DFT results

Crystal, Space group, Functional, Electron band mass [m₀]
HgCd2F6, I4/mmm, r2SCAN+rVV10, 0.41
SrCd2Br6, R-3, r²SCAN, 0.38
InGeAsO6, P312, r2SCAN+rVV10, 0.26
Na2SnCl6, P-31m, r2SCAN+rVV10, 0.64